| crystal | space group | system | method | remark | result |
|---|---|---|---|---|---|
| Sn4Pt4Ba3 | I-43m, No. 217 | Sb_Sn, 12.5% Sb | r2SCAN | - | D(E) averaged from about 0.4 eV below to about 0.4 eV above EF 0.540 states/eV per atom |
| Al2Ni2PtCo | P4mm, No. 99 | Cu_Co, 1 in 4 | HSE06 | doubtful: it includes the strain energy of another functional's geometry | ΔE_sub -0.05 eV |
| (110)-oriented AuNi2Pt3 surface | P4/mmm, No. 123 | 5.8 Å film | PBEsol | - | surface energy 2.17 J/m² |
| (010)-oriented Cu5Ag surface | Cmmm, No. 65 | 10.9 Å film | BEEF-vdW | doubtful: it includes the strain energy of another functional's geometry | surface energy 1.40 J/m² |
| BiSnCuSe3 | P2_1/m, No. 11 | V_Sn[0], 24-atom cell | r2SCAN | doubtful | total spin magnetic moment of the cell 0.336 Bohr magnetons; largest atomic spin magnetic moment 0.054 Bohr magnetons |
| (0001)-oriented Al3Mo2V2 surface | R-3m, No. 166 | 18.4 Å film | AM05 | - | WF 4.15 eV |
| InZn7Ba2 | C222, No. 21 | La_Ba, 1 in 6 | PBEsol | doubtful: it relaxed to a cell whose proportions differ from the given one's by over 8% | D(E) averaged from about 0.4 eV below to about 0.4 eV above EF 0.600 states/eV per atom |
| MnSbTe | P3m1 | sheet, 1 layer | LDA | - | D(E) averaged from about 0.2 eV below to about 0.2 eV above EF 0.583 states/eV per atom; spin polarization near the Fermi level -11.19 %; largest atomic spin magnetic moment 2.830 Bohr magnetons |
| VHfS2Se2 | - | In_V in a sheet, 1 in 6 | r2SCAN | - | ΔE_sub 1.75 eV |
| RhMn4Ta | F-43m, No. 216 | Ni_Rh, 1 in 4 | r2SCAN | doubtful: the average over energy may be far from the value at the Fermi level itself, and can even change the other way | D(E) averaged from about 0.4 eV below to about 0.4 eV above EF 1.192 states/eV per atom |
| double perovskite CuIrSr2O6 | - | - | r2SCAN | not the ground state | D(E) averaged from about 0.2 eV below to about 0.2 eV above EF 0.201 states/eV per atom; spin polarization near the Fermi level -3.86 %; largest atomic spin magnetic moment 1.294 Bohr magnetons |
| VFe4Au | F-43m | Ta substituting for V, 1 in 4 | PBEsol | doubtful | cell length a 6.641 Å; doped-site bond distance d_avg, averaged over the 16 nearest neighbours 2.798 Å; relative change in volume per atom 0.904 % |
| IrPt3Sb8 | R-3 | - | MS-B86bl | doubtful: it includes the strain energy of another functional's geometry | formation energy from the elements -0.49 eV atom⁻¹ |
| half-Heusler PdTiGe | - | Ti_Ge[0], 24-atom cell | PBEsol+DMFT | - | long-time d-shell moment in the paramagnet (maximum over sites) 0.101 Bohr magnetons; largest instantaneous d-shell moment m_inst 1.636 Bohr magnetons |
| RuRhNi2 | I-4m2 | - | HSE06 | - | D(E) averaged from about 0.2 eV below to about 0.2 eV above EF 0.681 states/eV per atom; average band velocity magnitude at EF 4.932 10⁵ m/s |
| Ti3Zr2Si4 | P2_1/c, No. 14 | Ga_Si (next to 1 Si, 5 Ti and 3 Zr), 1 in 16 | PBEsol | - | D(E) averaged from about 0.4 eV below to about 0.4 eV above EF 0.645 states/eV per atom |
| (100)-oriented Bi2Ag2Sr surface | P4/nmm, No. 129 | 9.5 Å film | LDA | - | WF 3.86 eV |
| Y5RhAu4 | P4/mmm | (110) surface, 10.0 Å film | vdW-DF | doubtful: it includes the strain energy of another functional's geometry | surface energy 1.15 J/m² |
| TiTaW4 | Cmmm | (100) surface, 4.5 Å film | r2SCAN | - | surface energy 3.14 J/m² |
| Cd2Zn5S6Se | R3m | neutral Cd-on-Zn antisite (site 1 of 5), 42-atom cell | HSE06 | - | calculated widest band gap in the vicinity of the Fermi level 1.800 eV; calculated HOMO-LUMO gap 1.800 eV |
| HgTe | P3221 | As substituting for Hg, 1 in 12 | r2SCAN | - | cell length a 4.517 Å; unit-cell parameter c 10.58 Å; doped-site bond distance d_avg, averaged over the 2 nearest neighbours 2.736 Å; relative change in volume per atom -3.494 % |
| (100)-oriented ordered PbS0.2Se0.4Te0.4 surface | Immm, No. 71 | 8.8 Å film | vdW-DF2 | - | EA 4.18 eV |
| CrTiHf4C4 | C2/m, No. 12 | - | r2SCAN+SOC | - | D(E) averaged from about 0.4 eV below to about 0.4 eV above EF 0.554 states/eV per atom |
| molybdenum phosphide | P3m1, No. 156 | Re_Mo, 1 in 18 | PBEsol | - | D(E) averaged from about 0.4 eV below to about 0.4 eV above EF 0.382 states/eV per atom |